First-principles data

With r2SCAN, we obtain for Si (Fd-3m) with C on 1.85% of the Si sites (9.2×10²⁰ cm⁻³) (periodic array of neutral dopants, at the undoped r2SCAN lattice) an average linear lattice strain if the cell were allowed to relax of -0.707 % and a linear lattice dilation per unit dopant density of -7.70 Å3.
Calculations on Sc-doped wurtzite GaN with Sc on 16.7% of cation sites (film orientation (0001), +2% biaxial strain, single quasi-random Ga$_{40}$Sc$_{8}$N$_{48}$ supercell, mono-domain) with r²SCAN+rVV10 (remark: not checked against measurements) yield a stress-form piezoelectric constant (e33) of 1.68 C m⁻², a stress-form piezoelectric constant (e31) of -0.35 C m⁻², a stress-form piezoelectric constant (e15) of -0.18 C m⁻² and a piezoelectric stress constant e$_{31}$,f of a clamped thin film of -1.02 C m⁻².
Calculations on a Zn atom (bonded to 4 O; 3.64 Å from the defect) at interstitial H (charge -1; as H on metal; nearest metals Zn at 1.6 Å, Zn at 1.7 Å, Zn at 2.2 Å, Zn at 2.8 Å and Zn at 3.2 Å) in Ga-Zn-O in the amorphous phase (Ga:Zn at. ratio 1:5) with r2SCAN (remark: such values missed their lab check; a learned potential made the glass; usually not the lowest form at this charge; includes a lasting rearrangement of the glass) yield a zinc-67 quadrupolar coupling C_Q of -13.1 MHz and an electric field gradient asymmetry parameter of 0.42.
With optB88-vdW//rev-vdW-DF2, we obtain for the reaction Ru(CH2CHCHCH2)(PhEt)* + O* → Ru(CH2CHCHCH)(PhEt)* + OH* on Ru(0001) (PhEt: ethylbenzene) (remark: this method puts whole depositions too far uphill) a surface reaction energy ΔE, each adsorbate in its own cell of -0.16 eV.